Simulation summary

BiSbTe3 (space group No. 10), Mg in an interstitial position (Mg_i), ordered phase of the alloy | r²SCAN+rVV10 | distance from the Mg atom to its nearest neighbour, Te (charge +2) 2.91 Å
O-vacancy defect near the HfO2(100) (orthorhombic)/SiO2 (amorphous) interface, 5.0 Å into the amorphous SiO2 from interface 1, total charge 0, reaction: Si-Si + H2 → Si-H + H-Si | hybrid DFT (HSE06) (remark: one path at one site in one model; may include a change elsewhere in the stack; not checked against measurements) | forward barrier 2.11 eV | reverse barrier 2.81 eV | reaction energy (final less initial state) -0.70 eV
reaction Ni(acac)2(g) + 6 (CH3)2NNH2(g) → Ni(s) + 3 C2H2(g) + 12 HCN(g) + 4 CO(g) + 22 H2(g), acac: acetylacetonate | r²SCAN+rVV10//rev-vdW-DF2 (remark: this method missed its lab check, putting depositions too far uphill) | electronic reaction energy 35.12 eV | reaction free energy with each gas at 1 bar (200 °C) 6.27 eV | reaction free energy with each gas at 1 bar (300 °C) 1.51 eV | reaction free energy with each gas at 1 bar (400 °C) -3.31 eV
monoclinic hafnia (space group No. 14), As in an interstitial position (As_i), net charge +3 per defect, number density 1 x 10^20/cm^3, scattering by free charge carriers excluded | r²SCAN + T-matrix and Boltzmann transport (remark: this method missed its lab check on dopants that give free carriers; the defect's scattering is probably a little low; the host's anharmonic force constants fit less well than usual) | mean phonon-defect scattering rate (1.5 THz) 7.4 ns⁻¹ | mean phonon-defect scattering rate (2 THz) 29 ns⁻¹ | mean phonon-defect scattering rate (3 THz) 130 ns⁻¹ | mean phonon-defect scattering rate (4 THz) 150 ns⁻¹ | mean phonon-defect scattering rate (6 THz) 160 ns⁻¹ | mean phonon-defect scattering rate (8 THz) 190 ns⁻¹
thermal ALD of NiAl on Al-terminated NiAl(100) from Ni(CO)4, then Al(CH3)2Cl, then H2, doses: 10 Pa for 2 s then 100 Pa for 10 s then 100 Pa for 10 s, with 5 s purges | a mean-field microkinetic model on RPBE//rev-vdW-DF2 (worse than guessing on published processes) (remark: this model missed its lab check; growth from the precursor alone may be false; the model has no sink for the precursor's carbon, so any that stays limits growth; saturation is unsure, as dense layers rebuild the surface; the cycles deposit an excess of the co-reactant's metal, with solid C favoured) | net Al growth per cycle (400 °C) 24 atoms/nm² | net Ni growth per cycle (400 °C) 0.035 atoms/nm²
hydroxylated (-111) face of monoclinic-phase ZrO2 with bridge-bonded OH at an areal density of 4.5 nm⁻², band of the bend of OH bonded to Hf and Zr (mixed with the Hf-O stretch of O bonded to Hf and Zr; bend of OH bonded to Zr; the 2nd highest in wavenumber of 3 such; one mode per cell) at the reacting site after the step O-HfCl3* + H2O → O-HfCl2(OH)* + HCl (earlier: HfCl4 binds at O-H and loses Cl as HCl), 1.3 nm² surface cell | r²SCAN+rVV10 (remark: not checked against measurements; the product may have lower forms) | infrared intensity (per cell, field normal to the surface) 130 km/mol
In-Ga-Zn oxide (amorphous, 10:1:1 metal atomic ratio), O atom (bonded to 4 In; 3.37 Å from the defect) (the lower in coupling of 2 such) at an O vacancy (charge +2; the missing O was bonded to 2 In and 1 Zn; nearest metals In at 2.4 Å, Zn at 2.5 Å, In at 2.6 Å, In at 3.3 Å and In at 3.6 Å) | LAK on r²SCAN geometries (remark: such values missed their lab check; a learned potential made the glass; the structure isn't a minimum in HSE06; includes a lasting rearrangement of the glass; the sign means little, as η is near 1) | quadrupole coupling C_Q of ¹⁷O 1.58 MHz
In-Ga-Zn oxide (amorphous, 3:2:1 metal atomic ratio), O atom (of a hydroxyl; neighbours Zn at 1.97 Å (which has 5 O), Zn at 2.16 Å (4 O), In at 2.22 Å (6 O); H at 0.984 Å; 0.98 Å from the defect) at interstitial H (charge +1; as a hydroxyl; nearest metals Zn at 2.4 Å, In at 2.5 Å, Zn at 2.5 Å, Ga at 2.6 Å and Zn at 2.7 Å) | HSE06 on r²SCAN geometries (remark: such values missed their lab check; a learned potential made the glass) | quadrupole coupling C_Q of ¹⁷O -4.92 MHz | field-gradient asymmetry η 0.79